At the r2SCAN+rVV10 level, KNa4Cl5 (P63/mmc) shows a density of 2.21 g/cm³, an energy above competing phases of 14 meV/atom and a cohesive energy of 3.36 eV/atom.
According to r2SCAN+U, Na$_2$NiF$_6$ (sodium nickel fluoride) (Fm-3m, no. 225) has a density of 3.45 g/cm³ and an energy above competing phases of 33 meV/atom.
According to r2SCAN, at 300 K with vibrations, DyWB$_4$ (dysprosium tungsten boride) (Pbam, no. 55) has a volume at 300 K with vibrations by r2SCAN of 10.66 Å³ per atom.
According to r2SCAN, intermetallic CsRb$_3$Hg$_3$ (P6$_3$/m, no. 176) has a width of the clear window above the lowest plasmon of 0.27 eV, a width of the hyperbolic range of photon energy of 0.35 eV, a chroma C* of 35, a lightness L* of 74, a redness a* of -8 and a yellowness b* of 34.